Simulation summary

Compound  Space group  System  Theory  Remark  Result
α-cristobalite SiO2(101) with 4.9 single silanols per nm²  -  C atom (in a molecule with no bond to the surface; bonded to 3 H and O; one of 3 alike) of intact adsorbed Si(nPr)(OMe)3, coverage 0.61 per nm²  r²SCAN ΔSCF on r²SCAN+rVV10 geometries  not checked against measurements  core-level C 1s binding-energy shift (relative to C bonded to 3 H and O in gaseous Si(nPr)(OMe)3, a mean over 3 such atoms) 0.30 eV; initial-state part of the C 1s shift (relative to C bonded to 3 H and O in gaseous Si(nPr)(OMe)3, a mean over 3 such atoms) 1.10 eV; final-state (screening) part of the C 1s shift (relative to C bonded to 3 H and O in gaseous Si(nPr)(OMe)3, a mean over 3 such atoms) -0.80 eV
surface-hydroxylated (0001) α-Al$_{2}$O$_{3}$ (areal density of bridging OH = 15.3 nm⁻²)  -  C atom (bonded to 3 H and N; one of 2 alike) of intact adsorbed AlH3(NEtMe2), surface coverage 0.73 nm⁻²  PBEsol ΔSCF on r²SCAN+rVV10 geometries  not checked against measurements  core-level C 1s binding-energy shift (relative to C bonded to 3 H and N in gaseous AlH3(NEtMe2)) -1.24 eV
am-InGaZnO$_{4}$ with a surface OH concentration of 6.9 per nm²  -  C atom (bonded to N and 3 C; C-N 1.52 Å, C-C 1.53 Å) of intact adsorbed SiH2(NHtBu)2, surface coverage 0.43 nm⁻²  PBEsol ΔSCF on r²SCAN+rVV10 geometries  not checked against measurements; one small patch, and a learned potential made the glass; the surface is metastable, as it has a lower form; a bond of the surface opens  core-level C 1s binding-energy shift (relative to C bonded to N and 3 C in gaseous SiH2(NHtBu)2) -0.47 eV
4H-SiC/SiO$_{2}$ heterostructure formed on the polar faces  -  C atom (bonded to 1 H at 1.08 Å and 3 Si at 1.89 to 2.13 Å; 3.1 Å from the defect's centre; 0.5 Å into the amorphous SiO2 from the interface at the Si face (0001) of 4H-SiC) at interstitial H (charge -1; 0.6 Å into the amorphous SiO2 from the interface at the Si face (0001) of 4H-SiC) in a stack  r²SCAN ΔSCF on HSE06 geometries  atoms' shifts narrowly missed their lab check; one small model of the interface; atoms move off their sites  C 1s core-level shift relative to the same atom in the defect-free structure -1.79 eV
ZrO$_{2}$($\bar{1}$11) (monoclinic, hydroxylated, bridging OH at 4.5 nm⁻²)  -  C atom (bonded to 3 H and N; one of 8 alike) of intact adsorbed Ti(NMe2)4, surface coverage 0.75 nm⁻²  PBEsol ΔSCF on r²SCAN+rVV10 geometries  not checked against measurements; a bond of the surface opens  shift of the C 1s binding energy relative to C bonded to 3 H and N in gaseous Ti(NMe2)4, mean over 8 alike atoms -0.84 eV
aminated m-HfO$_{2}$(001) with 3.8 bridging NH$_{2}$/nm² and 3.8 bridging OH/nm²  -  C atom (in C4F5; bonded to 2 F and C; C-F 1.32 Å, C-C 1.33 Å) of reacted hexafluorobutadiene (split into C4F5 (on O) and F (on Hf)), surface coverage 0.95 nm⁻²  PBEsol ΔSCF on r²SCAN+rVV10 geometries  not checked against measurements; the surface is metastable, as it has a lower form; other products may be lower; less sure, as electrons probably drifted into a level that the hole pulls down  BE(C 1s) − BE(C 1s, C bonded to 2 F and C in C$_{4}$F$_{6}$ gas) -2.13 eV
bare cubic TaN(100), distorted  -  C atom (bonded to 3 F and C; one of 2 alike) of intact adsorbed hexafluoroacetylacetone (enol), coverage 0.65 per nm²  r²SCAN ΔSCF on r²SCAN+rVV10 geometries  not checked against measurements; the thin slab distorts; the surface is metastable, as it has a lower form; the slab is probably too thin, so it may be 0.4 eV off  core-level C 1s binding-energy shift (relative to C bonded to 3 F and C in gaseous Hhfac, a mean over 2 such atoms, after adding the adsorbate-free surface's work function) -3.30 eV; initial-state part of the C 1s shift (relative to C bonded to 3 F and C in gaseous Hhfac, a mean over 2 such atoms, after adding the adsorbate-free surface's work function) -1.16 eV; final-state (screening) part of the C 1s shift (relative to C bonded to 3 F and C in gaseous Hhfac, a mean over 2 such atoms, after adding the adsorbate-free surface's work function) -2.14 eV
clean (111) surface of copper  -  C atom (in C11H10Co2O5; bonded to O and Co, and to Cu of the surface; C-O 1.17 Å, C-Co 1.84 Å, C-surface Cu 2.05 Å; one of 2 alike) of the adsorbed product of the step CCTBA → CO* + C11H10Co2O5* (CCTBA dissociates at its Co-C bond), surface coverage 1.14 nm⁻²  PBEsol ΔSCF on r²SCAN+rVV10 geometries  not checked against measurements; the product may have lower forms  core-level C 1s binding-energy shift (relative to C bonded to O and Co in gaseous CCTBA, a mean over 6 such atoms, after adding the adsorbate-free surface's work function) -2.17 eV
C  Fd-3m  N on C's site next to S on C's site, charge +1, atom: C with 3 C at 1.51 to 1.54 Å and 1 S at 1.68 Å, 1.7 Å from the defect  HSE06 ΔSCF on r²SCAN geometries  such values missed their lab check; one k-point can split like atoms by about 0.3 eV  C 1s core-electron binding energy shift (ΔCEBE) relative to the pristine lattice 1.52 eV
bare Mo(110)  -  C atom (bonded to 2 H and 2 C; one of 2 alike) of intact adsorbed (benzene)(1,3-cyclohexadiene)ruthenium, coverage 0.89 per nm²  RPBE ΔSCF on r²SCAN+rVV10 geometries  not checked against measurements; partly dissociated, with a bond stretched by over 18%  core-level C 1s binding-energy shift (relative to C bonded to 2 H and 2 C in gaseous Ru(C6H6)(chd), after adding the adsorbate-free surface's work function) -0.30 eV
clean wurtzite ZnO(10$\bar{1}$0)  -  C atom (in C4H12HfN2; bonded to 3 H and N; C-N 1.47 Å; one of 3 alike) of the adsorbed product of the step Hf(NMe2)3* → Hf(NMe2)2* + NMe2* (earlier: Hf(NMe2)4 dissociates at its bond to NMe2), surface coverage 0.75 nm⁻²  HSE06 ΔSCF on r²SCAN+rVV10 geometries  not checked against measurements; bonds had lengthened beforehand, which the equation doesn't show; the product may have lower forms  core-level C 1s binding-energy shift relative to C bonded to 3 H and N in gaseous Hf(NMe2)4, a mean over 8 such atoms -0.24 eV
clean (111) surface of iridium  -  C atom (bonded to 3 H and C; one of 8 alike) of intact adsorbed Ti(OiPr)4, surface coverage 0.63 nm⁻²  r²SCAN ΔSCF on r²SCAN+rVV10 geometries  not checked against measurements  core-level C 1s binding-energy shift (relative to C bonded to 3 H and C in gaseous Ti(OiPr)4, after adding the adsorbate-free surface's work function) 0.12 eV; initial-state part of the C 1s shift (relative to C bonded to 3 H and C in gaseous Ti(OiPr)4, after adding the adsorbate-free surface's work function) 1.81 eV; final-state (screening) part of the C 1s shift (relative to C bonded to 3 H and C in gaseous Ti(OiPr)4, after adding the adsorbate-free surface's work function) -1.69 eV
AlN(10$\bar{1}$0) (clean surface)  -  C atom (bonded to O and 2 C, and to N of the surface) of intact adsorbed hexafluoroacetylacetone (enol), surface coverage 1.08 nm⁻²  HSE06 ΔSCF on r²SCAN+rVV10 geometries  not checked against measurements; at best metastable, as a reacted form is lower  XPS chemical shift of C 1s referenced to C bound to O and 2 C in gaseous Hhfac, with bond lengths to heavy atoms of 1.31, 1.36 and 1.52 Å -1.05 eV
NH$_{2}$/NH-terminated a-Si$_{3}$N$_{4}$ (4.3 NH$_{2}$ nm⁻², 4.3 NH nm⁻²)  -  C atom (bonded to 3 H and N; one of 6 alike) of intact adsorbed ZrCp(NMe2)3, surface coverage 0.86 nm⁻²  r²SCAN ΔSCF on r²SCAN+rVV10 geometries  not checked against measurements; one small patch, and a learned potential made the glass; the surface is metastable, as it has a lower form; partly dissociated, with a bond stretched by over 18%; a bond of the surface opens  C 1s core-level shift (CLS) referenced to C with 3 H and one N as bonded neighbors in an isolated ZrCp(NMe2)3 molecule -0.57 eV; initial-state part of the C 1s shift (relative to C bonded to 3 H and N in gaseous ZrCp(NMe2)3) 0.24 eV
clean bixbyite In$_{2}$O$_{3}$(111) surface  -  C atom (bonded to 3 H and N; 1.5 Å above the adsorbate-free surface's top heavy atom; one of 2 alike) of intact adsorbed Hf(NEtMe)4, surface coverage 0.56 nm⁻²  r²SCAN ΔSCF on r²SCAN+rVV10 geometries  not checked against measurements  C 1s binding-energy shift relative to gas-phase Hf(NEtMe)4 (C bonded to 3 H and N), averaged over 4 atoms of this kind 0.19 eV; ΔE$_{IS}$(C 1s) relative to C bonded to 3 H and N in gaseous Hf(NEtMe)4, averaged over 4 such atoms 1.32 eV; final-state part of the C 1s binding-energy shift vs. the mean of 4 C atoms bonded to 3 H and N in gas-phase Hf(NEtMe)4 -1.13 eV
clean (111) surface of aluminum  -  C atom (in C2H6Ga; bonded to 3 H and Ga; one of 2 alike) of the adsorbed product of the step GaMe3 → GaMe2* + Me*, surface coverage 0.91 nm⁻²  RPBE ΔSCF on r²SCAN+rVV10 geometries  not checked against measurements; the product may have lower forms  work-function-corrected C 1s BE shift (adsorbate-free surface Φ added) relative to C coordinated to 3 H and one Ga in trimethylgallium (TMG) vapor -2.09 eV
clean (111) surface of platinum  -  C atom (bonded to 3 H and C) of intact adsorbed acetic acid, surface coverage 0.94 nm⁻²  r²SCAN ΔSCF on r²SCAN+rVV10 geometries  not checked against measurements; the hole is probably overscreened in this small cell; a charge-transfer final state, so the main line may lie higher  C 1s CLS (reference: C bonded to 3 H and C in AcOH gas, adsorbate-free surface WF added) -0.28 eV; final-state contribution ΔE$_{final}$ to the C 1s BE shift from C bonded to 3 H and C in gaseous AcOH (vacuum-referenced by adding the adsorbate-free surface's work function) -1.65 eV
hydroxylated MgO(111) surface with 13.1 bridging OH groups per nm²  -  C atom (in C5H7O2, which has no bond to the surface; bonded to H and 2 C) of reacted acetylacetone (enol) (split into C5H7O2 (with no bond to the surface) and H (on O)), surface coverage 1.09 nm⁻²  PBEsol ΔSCF on r²SCAN+rVV10 geometries  not checked against measurements; other products may be lower  C 1s CLS vs. gaseous acetylacetone (C site bonded to H and 2 C) -2.69 eV
TiN(111), with a full layer of NH in the places of the next N  -  C atom (in C8H24N4Ta; bonded to 3 H and N; one of 8 alike) of the adsorbed product of the step N-H* + Ta(NMe2)5 → N-Ta(NMe2)4* + HNMe2, coverage 1.08 per nm²  PBEsol ΔSCF on r²SCAN+rVV10 geometries  not checked against measurements; an idealized termination; the product may have lower forms; the hole is probably overscreened in this small cell  C 1s binding energy plus the adsorbate-free surface's work function, minus the 1s binding energy of C bonded to 3 H and N in gas-phase Ta(NMe2)5 -1.96 eV
clean (111) surface of rhodium  -  C atom (in CH3N; bonded to 3 H and N) of the adsorbed product of the step NMe2* → NMe* + CH3* (earlier: NMe2 is adsorbed alone), surface coverage 1.01 nm⁻²  r²SCAN ΔSCF on r²SCAN+rVV10 geometries  not checked against measurements; the product may have lower forms  core-level C 1s binding-energy shift (relative to C bonded to 3 H and N in gaseous HNMe2, after adding the adsorbate-free surface's work function) -1.05 eV; initial-state part of the C 1s shift (relative to C bonded to 3 H and N in gaseous HNMe2, after adding the adsorbate-free surface's work function) 1.60 eV; final-state (screening) part of the C 1s shift (relative to C bonded to 3 H and N in gaseous HNMe2, after adding the adsorbate-free surface's work function) -2.65 eV
Si$_{0.5}$Ge$_{0.5}$(100)(2×1) surface with one chlorine atom bonded to each end of every dimer  -  C atom (in C2H5; bonded to 2 H and C, and to Si of the surface) of reacted AlEt3 (split into C4H10AlCl (with Cl from the slab, with no bond to the surface) and C2H5 (on Si)), surface coverage 0.82 nm⁻²  HSE06 ΔSCF on r²SCAN+rVV10 geometries  not checked against measurements; one random arrangement of the alloy; other products may be lower  C 1s binding energy shift relative to C bonded to 2 H, C and Al in gas-phase triethylaluminum -0.04 eV
clean (0001) surface of ruthenium  -  C atom (bonded to O and Cr; one of 3 alike) of intact adsorbed Cr(CO)6, surface coverage 0.99 nm⁻²  RPBE ΔSCF on r²SCAN+rVV10 geometries  not checked against measurements; at best metastable, as a reacted form is lower  C 1s BE shift (adsorbate-free surface WF added, ref. C bound to O and Cr in Cr(CO)$_{6}$ gas) -2.44 eV
4H-silicon carbide  -  As–Sc complex ($\mathrm{As_{Si}}$–$\mathrm{Sc_{Si}}$), 4H polytype, charge 0, on the Si site with 4 C at 1.89 to 1.90 Å and the Si site with 4 C at 1.88 to 1.89 Å, atom: C with 2 Si at 1.85 Å, 1 As at 1.88 Å and 1 Sc at 2.17 Å, 1.9 Å from the defect  r²SCAN ΔSCF  such values missed their lab check  C 1s core-level shift relative to the same site in the perfect crystal -0.16 eV; C 1s core-level shift with respect to the site-averaged pristine bulk value -0.13 eV; initial-state contribution to the C 1s core-level shift relative to the same site in the perfect crystal -0.01 eV; core-hole screening component of the carbon 1s XPS chemical shift vs. the same crystallographic site in the defect-free crystal -0.15 eV
NH$_{2}$/H-terminated GaN(10$\bar{1}$0) (one NH$_{2}$ on each top-layer Ga, one H on each top-layer N)  -  C atom (in C2H3O2, which has no bond to the surface; bonded to 3 H and C) of reacted acetic acid (split into C2H3O2 (with no bond to the surface) and H (on N)), surface coverage 1.01 nm⁻²  HSE06 ΔSCF on r²SCAN+rVV10 geometries  not checked against measurements; other products may be lower  BE(C 1s) − BE(C 1s, C bonded to 3 H and C in AcOH gas) -2.38 eV
La$_{2}$O$_{3}$(0001) (hexagonal phase, clean surface)  -  C atom (in C5H7O2; bonded to O and 2 C; one of 2 alike) of reacted acetylacetone (enol) (split into C5H7O2 (on La) and H (on O)), surface coverage 0.83 nm⁻²  PBEsol ΔSCF on r²SCAN+rVV10 geometries  not checked against measurements; other products may be lower; a little less sure, as it converged slowly  C 1s CLS relative to the C bonded to O and 2 C in gas-phase acetylacetone (Hacac), with C–O bond 1.25 Å and C–C bonds 1.43 to 1.50 Å -1.20 eV
clean (110) surface of tungsten  -  C atom (in C8H10O2Ru; bonded to 2 H, C and Ru; one of 2 alike) of the adsorbed product of the step Ru(dmbd)(CO)3 → Ru(dmbd)(CO)2* + CO* (dmbd = 2,3-dimethylbutadiene), surface coverage 0.88 nm⁻²  r²SCAN ΔSCF on r²SCAN+rVV10 geometries  not checked against measurements; the product may have lower forms; a charge-transfer final state, so the main line may lie higher  core-level C 1s binding-energy shift (relative to C bonded to 2 H, C and Ru in gaseous Ru(dmbd)(CO)3, after adding the adsorbate-free surface's work function) -1.22 eV
bare β-Ga2O3(010)  -  C atom (bonded to 2 C and N) of intact adsorbed aniline, coverage 0.73 per nm²  PBEsol ΔSCF on r²SCAN+rVV10 geometries  not checked against measurements; the surface is metastable, as it has a lower form  C 1s binding energy minus that of C attached to N and 2 C in gas-phase C₆H₅NH₂ 0.75 eV